Calculated properties

crystal & symmetry & system & theory & result \\
\hline
Nb2Cu & I4/mcm & (101) surface, 7.6 Å film & r²SCAN & surface energy σ 2.4 J/m^2 \\
tetragonal RuIrCu2Al8 & P422, tetragonal & - & GGA-PBEsol & density of electronic states g(E) within roughly 0.4 eV on either side of the Fermi level 0.442 states/eV per atom \\